Computed values

## amorphous InGaZnO4 of low density (5.53 g/cm³), O vacancy (charge +1; the missing O was bonded to 2 Ga and 2 Zn; nearest metals Zn at 1.8 Å, Ga at 2.1 Å, Ga at 2.4 Å, Zn at 2.6 Å and Ga at 3.1 Å)
HSE06 on r²SCAN geometries results
remark: not checked against measurements; a learned potential made the glass; this form is never the stable one in HSE06
RMS field spread σ_B of the whole In, Ga and H EPR hyperfine pattern about its center of gravity: 58.6 mT
second-moment width √M_2 of the full In, Ga and H ESR hyperfine envelope omitting the nucleus with the largest share of M_2: 2.4 mT
fractional spin participation ratio in a supercell of approximately 170 atoms: 0.037